At the transition-state theory on rev-vdW-DF2//r2SCAN+rVV10 (no better than guessing on published processes) level, the initial uptake of RuO4 after the inhibitor butyl(dimethylamino)dimethylsilane (100 Pa; a layer with a one-molecule gap in each cell wherever it stays) on uncovered TiN(100) compared with amorphous SiO2 having an OH density of 4.1 nm⁻² (partial pressure of the precursor: 10 Pa) (remark: this method missed its lab check on sticking probabilities; first steps on ideal surfaces, not a film's selectivity; one patch of a glass that a learned potential made; the slab has a lower form; this approach missed its lab check on selectivity; uptake on SiO2 may be too high; uptake on TiN(100) may be too high) shows a log₁₀ of the uptake-rate ratio of TiN(100) to SiO2 at 150 °C of 10.9 and a log₁₀ of the uptake-rate ratio of TiN(100) to SiO2 at 250 °C of 9.8.